Formula & Space group & Functional & Theoretical smallest direct gap [eV] \\
\hline
ordered In$_{0.5}$Ga$_{0.5}$S & P6$_3$mc, #186 & GW (G0W0@PBE) & 1.868 \\